Simulation summary

According to LDA+U, Ga4NbO16P2V in #82 (remark: doubtful: it includes the strain energy of another functional's geometry) has an E_mix (ref. Ga2VPO8 and Ga2NbPO8, both P-4) of 0.747 meV per atom.